Computed values

Within r²SCAN+rVV10, cubic AlAs(110) with a tetragonal InGaP₂(112) [zincblende (110)] overlayer is found to have an ideal work of separation (W_sep) of 1.94 J/m2, a minimum interfacial distance of 2.36 angstrom and a dipole-induced potential shift at the interface of 0.0333 eV.
tetragonal SmSF(001) with a fcc Pt(100) overlayer was studied in r²SCAN+rVV10 (remark: this method failed a lab check: work of separation), where its ideal work of separation (W_sep) equals 2.23 J/m2.
perovskite YScO₃(100) with an orthorhombic LaFeO₃(100) overlayer was studied in r²SCAN+rVV10, where its ideal work of separation (W_sep) equals 2.88 J/m2, its minimum interfacial distance equals 2.03 angstrom and its dipole-induced potential shift at the interface equals 0.217 eV.
tetragonal CuInSe₂(101) with a hexagonal Si₃N₄(11-20) overlayer was studied in r²SCAN+rVV10, where its ideal work of separation (W_sep) equals 1.68 J/m2, its minimum interfacial distance equals 1.88 angstrom and its dipole-induced potential shift at the interface equals 2.69 eV.
Im-3m Fe(100) on P63mc BeO(11-20) was studied in r²SCAN+rVV10 (remark: this method failed a lab check: work of separation), where its ideal work of separation (W_sep) equals 0.787 J/m2.
α-SrBr₂(001) with a cubic NaCl(100) overlayer was studied in r²SCAN+rVV10, where its ideal work of separation (W_sep) equals 0.203 J/m2, its minimum interfacial distance equals 2.89 angstrom and its dipole-induced potential shift at the interface equals -1.01 eV.
R-3m GaGeTe(0001) on I4/mmm Dy2O2Te(102) was studied in r²SCAN+rVV10, where its ideal work of separation (W_sep) equals 0.355 J/m2, its minimum interfacial distance equals 3.49 angstrom and its dipole-induced potential shift at the interface equals 0.375 eV.
Within r²SCAN+rVV10, P21/m MoTe2(001) on P-3m1 BaMg2Sb2(10-11) (remark: this method failed a lab check: work of separation) is found to have an ideal work of separation (W_sep) of 0.388 J/m2.
tetragonal CuInS₂(110) with a cubic ZnS(110) overlayer was studied in r²SCAN+rVV10, where its ideal work of separation (W_sep) equals 1.27 J/m2, its minimum interfacial distance equals 2.29 angstrom and its dipole-induced potential shift at the interface equals -0.0327 eV.
Within r²SCAN+rVV10, P42/mnm TiO2(101) on R-3c LaAlO3(0001), fit 3 is found to have an ideal work of separation (W_sep) of 1.88 J/m2, a minimum interfacial distance of 1.88 angstrom and a dipole-induced potential shift at the interface of 1.11 eV.
Within r²SCAN+rVV10, α-CdP₂(110) with a tetragonal ZnGeP₂(110) overlayer, coincidence cell 3 is found to have an ideal work of separation (W_sep) of 1.05 J/m2, a minimum interfacial distance of 2.21 angstrom and a dipole-induced potential shift at the interface of 1.02 eV.
cubic BeS(110) with a hexagonal MoTe₂(0001) overlayer, coincidence cell 3 was studied in r²SCAN+rVV10, where its ideal work of separation (W_sep) equals 0.241 J/m2, its minimum interfacial distance equals 3.60 angstrom and its dipole-induced potential shift at the interface equals -0.00140 eV.